InGaSb2 (P-4m2, tetragonal), +1.8% shear strain between [110] and [001] by DFT-PBEsol (remark: without LO-TO splitting) -> highest phonon wavenumber at q = 0 (without LO–TO splitting) 206 1/cm